Computed values

Task: estimate the r²SCAN result for a (0 0 1) slab of BaLaSn in I4/mmm (remark: on (001), C next to Ba, H to Ba and Sn).
Answer: dissociation barrier of adsorbed CH4 (r2SCAN) 1.57 eV, CH4 dissociation barrier starting from the gas-phase molecule at the r2SCAN level 1.463 eV and CH4 dissociation TS energy (r2SCAN) 1.46 eV

Task: estimate the r²SCAN+rVV10 result for Sr2TaO4 in I4/mmm.
Answer: G 68 GPa and Young's modulus 178 GPa

Task: estimate the r²SCAN result for the (001) surface of Pt5ZnP in P4/mmm.
Answer: O adsorption energy (r2SCAN) 0.048 eV, OOH adsorption energy using the regularized-restored SCAN (r²SCAN) functional 3.02 eV and difference in adsorption energy (O minus OOH) at the r2SCAN level -2.97 eV

Task: estimate the r²SCAN result for U2Co3Si in P63/mmc.
Answer: formation energy -0.39 eV per atom

Task: estimate the r²SCAN result for YRh4Ge2 in Pnma.
Answer: net magnetization 0.00 μB per atom

Task: estimate the the study of a defect (r²SCAN+rVV10, against HSE06's band edges) result for a substitutional N impurity at the S site in CdInPS in R3m.
Answer: defect formation enthalpy at mid-gap E_F under the growth conditions most favourable to the defect 2.32 eV

Q: What does r²SCAN+rVV10 give for AgCuIn2Te4 in I-42m?
A: The G is 17 GPa and the Young's modulus is 46 GPa.

Task: estimate the evGW0 from r²SCAN result for MgMoN2 in P63/mmc.
Answer: minimum direct band gap (evGW0) 2.31 eV

Q: What does r²SCAN+rVV10 give for the (10-14) surface of Pd4Sb3Te5 in R3?
A: The γ_surf is 0.72 J m-2.

Q: What does r²SCAN give for PuPd2Si2 in I4/mmm?
A: The formation energy is -0.84 eV per atom.

Q: What does r²SCAN give for K3TiS3 in C2/m?
A: The B_0 is 24 GPa.

Q: What does HSE06 give for iridarsenite (iridium diarsenide)?
A: The calculated direct gap E_g^dir is 1.63 eV, the ρ_calc is 10.90 g/cm3 and the energy relative to competing phases is -135 meV per atom.
Experiment gives it a density of 10.9 g/cm³ (iridarsenite, calculated from X-ray cell).